Q: What does SOGGA give for RaBaSe2 (R-3m) (on the lattice of RaSrSe2)?
A: The lowest optical phonon at the zone centre (negative if imaginary) is 74.75 cm⁻¹.

Task: estimate the PET-MAD-S 1.6 (machine-learned potential) result for HfTiCN (I4$_{1}$md).
Answer: lowest optical phonon at the zone centre (negative if imaginary) 155.3 cm⁻¹